Simulation summary

Br$_{6}$Ge$_{2}$Pb [R$\bar{3}$m], neutral antisite Ge on the Pb sublattice, 36-atom cell, from the pure elements | DFT-HSE06 (remark: doubtful: it includes the strain energy of another functional's geometry) | formation energy: 0.9 eV
AlO$_{6}$Ta$_{2}$ [P4$_{2}$/mnm] | optB88-vdW | computed band gap: 0.0 eV
Be$_{2}$Mg$_{5}$S$_{8}$Zn [C2] | DFT-r2SCAN | volume: 20 Å³ per atom
AuCu$_{3}$ [P6$_{3}$/mmc], neutral antisite Cu on the Au sublattice, 24-atom cell, Au-rich | DFT-PBEsol | formation energy: 0.4 eV
TaNbWMo [P4mm], (110) surface, 9.0 Å film | vdW-DF-C09 | density of states within about 0.2 eV of the Fermi level: 0.900 states/eV per atom
Au$_{4}$Pd$_{2}$Sr(100) surface [I4/mmm], 7.0 Å film | DFT-r2SCAN (remark: doubtful) | density of states within about 0.2 eV of the Fermi level: 0.313 states/eV per atom
MoW$_{6}$(100) surface [I4/mmm], 7.9 Å film | PET-MAD-S 1.6 (machine-learned potential) | surface energy: 4.2 J/m²
cubic perovskite BaNbO$_{3}$ [Pm$\bar{3}$m], substitutional Rh on the Nb site, 1 in 7 | DFT-HSE06 | substitution energy: 4.1 eV